glassy InGaZnO4, O atom (bonded to 1 In, 1 Ga and 1 Zn; 3.67 Å from the defect) at an O vacancy (charge +2; the missing O was bonded to 2 In, 1 Ga and 1 Zn; nearest metals Ga at 2.2 Å, Zn at 2.4 Å, In at 2.4 Å, In at 3.0 Å and Zn at 3.4 Å) by HSE06 on r²SCAN geometries (remark: such values missed their lab check; a learned potential made the glass; the sign means little, as η is near 1) → quadrupole coupling C_Q of ¹⁷O -4.96 MHz
initially bare Si0.5Ge0.5(100), with buckled dimers (p(2×2)), after adsorbing 6.5 HF per nm², 1.23 nm² cell by r²SCAN+rVV10 (remark: a rebuilt layer, which a real surface needn't reach; from a provisional projection; one random arrangement of the alloy) → mean H-Ge ICOHP (added H bonded to 1 Ge) -6.12 eV, mean H-Ge bond order ICOBI (added H bonded to 1 Ge) 0.93
hydroxylated monoclinic HfO2(-111) surface (2.3 terminal OH/nm², 2.3 bridging OH/nm²), Si atom (bonded to 4 Cl, and to O of the surface) of intact adsorbed SiCl4, coverage 0.76 per nm² by r²SCAN ΔSCF on r²SCAN+rVV10 geometries (remark: its lab check passed, but had no case like this; at best metastable, as a reacted form is lower) → core-level Si 2p3/2 binding energy (from the vacuum level of the adsorbate-free surface, calibrated to one measured line) 108.86 eV
the Si-terminated fluorite CoSi2(111) / 27.8 O atoms per nm² / Si-terminated fluorite CoSi2(111) junction, listed from the bottom up, close-packed rows parallel, the two leads aligned by LAK + Landauer transport (remark: the same calculation in r2SCAN missed its lab check on sharp joins of pure metals; an idealized interface; may not be converged; tunneling, so only an order of magnitude; a lower structure may exist) → specific resistance 15200 fΩ m², mean electron reflection probability 100 %, Landauer conductance per area 6.565e-05 ×10¹⁵ S/m²
electron-impact dissociative attachment of MoI5 gas forming MoI4 and I⁻ by ωB97M-V//ωB97X-D3(BJ) (remark: not checked against measurements) → thermochemical threshold energy at 0 K -2.56 eV
the gas-phase dissociative ionization e⁻ + GeF3(OH) → GeF2(OH) + F⁺ + 2 e⁻ by B2GP-PLYP-D3(BJ)//ωB97X-D3(BJ) (remark: not checked against measurements) → thermochemical threshold energy at 0 K 22.72 eV
PSG with a 1:8 P:Si atomic ratio (modeled as Si32P4O74), reaction Si-O + HF → Si-F + H-O of one molecule with one Si-O bond, at one 1.63 Å bond picked for a low transition state, with the attacked Si bonded to 4 O, and the leaving O to 2 Si at an angle of 127° to the bond by r²SCAN+rVV10 (remark: not checked against measurements; the glass is a bond-switching model) → energy of the molecule beside the bond before it reacts (relative to the free gas and the empty glass) -0.46 eV
F_O in amorphous In-Ga-Zn-O (In:Ga:Zn = 5:1:6), Fermi level at the conduction band minimum, against ½F2 and ½O2 by HSE06 (relaxed in HSE06) (remark: a learned potential made the glass; not checked against measurements; some sites trap no further electrons) → standard deviation over sites of the formation energy (charge +1) 0.28 eV
gas-phase DI channel e⁻ + P(O)H2 → 2e⁻ + P(O)H⁺ + H by PBE0-D3(BJ)//ωB97X-D3(BJ) (remark: not checked against measurements) → thermochemical threshold energy at 0 K 12.43 eV
CaAl4 [I4/mmm, tetragonal], 0.2 at.% excess Ca by PBEsol + transition-state theory with r²SCAN vibrations (remark: the same calculation in r2SCAN missed its lab check on diffusion in compounds; a lower path may exist) → Arrhenius activation energy at 300 °C of the net-transport (not tracer) diffusivity of Al (in the basal plane) 0.24 eV, log10 of the net-transport (not tracer) diffusivity of Al in cm²/s at 100 °C (in the basal plane) -7.4, log10 of the net-transport (not tracer) diffusivity of Al in cm²/s at 300 °C (in the basal plane) -6.3, log10 of the net-transport (not tracer) diffusivity of Al in cm²/s at 400 °C (in the basal plane) -6.0
a-InGaZnO (In:Ga:Zn = 1:3:2), O atom (neighbours Zn at 1.97 Å (which has 4 O), Zn at 2.00 Å (4 O), Zn at 2.07 Å (4 O), In at 2.09 Å (5 O)), defect-free, quenched sample 4, 1 eV broadening, energy scale calibrated to ZnO's measured peak by r²SCAN with half a core hole (remark: not checked against measurements; a learned potential made the glass) → peak cross-section of the O K-edge absorption (1st of 3 peaks) 0.98 Mb, peak cross-section of the O K-edge absorption (2nd of 3 peaks) 1.15 Mb, peak cross-section of the O K-edge absorption (3rd of 3 peaks) 0.46 Mb
α-cristobalite SiO2(101) with 4.9 single silanols per nm², reaction O-TaCl4* + BEt3 → O-TaEtCl3* + BEt2Cl (ligand swap with a co-reactant; following O-H* + TaCl5 → O-TaCl4* + HCl; the grafted Ta is bonded to one O and one OH of the surface), 1.63 nm² cell by rev-vdW-DF2//r²SCAN+rVV10 (remark: not checked against measurements) → adsorption energy before reaction (negative if bound) -0.50 eV, reaction energy (from the separated reactants to the separated products) 0.55 eV, reaction energy (from the separated reactants to the separated products, at the best site found) 0.40 eV, reaction energy (from the separated reactants to the adsorbed products, before desorption) 0.14 eV, desorption energy of the gaseous product 0.41 eV
the reaction Sc(C2H5)Br2* → ScBr2* + C2H5* on Al/Sc-terminated Al3Sc(111) by harmonic transition-state theory on optB88-vdW//rev-vdW-DF2 (remark: the same calculation in rev-vdW-DF2 missed its lab check on barriers) → log10 of the forward rate constant in s⁻¹ (200 °C) 6.7, log10 of the forward rate constant in s⁻¹ (300 °C) 7.8, log10 of the forward rate constant in s⁻¹ (400 °C) 8.5, log10 of the backward rate constant in s⁻¹ (300 °C, per site at unit coverages) 10.0
gas-phase reaction SiHCl⁻ → SiH + Cl⁻ by ωB97M-V//ωB97X-D3(BJ) (remark: not checked against measurements) → dissociation energy at 0 K 1.97 eV
H-covered Si(001)-2×1, reaction GaCH3(g) + H* → GaH(CH3)* (insertion in a surface bond) at a surface Si atom, 2.36 nm² cell by transition-state theory on HSE06-D3(BJ)//r²SCAN+rVV10 with a ωB97M-V cluster correction (remark: not checked against measurements) → log10 of the rate constant of crossing the barrier in s⁻¹ (from the adsorbed state, 800 °C) 7.4, log10 of the rate constant of crossing the barrier in s⁻¹ (from the adsorbed state, 1000 °C) 8.0
H2O adsorbed on hydroxylated hexagonal La2O3(0001), with 10.0 OH per nm², coverage 0.83 per nm², intact by RPBE-D3//r²SCAN+rVV10 (remark: not checked against measurements; one of several forms of this termination; the surface is metastable, as it has a lower form) → adsorption energy (negative if bound) -0.74 eV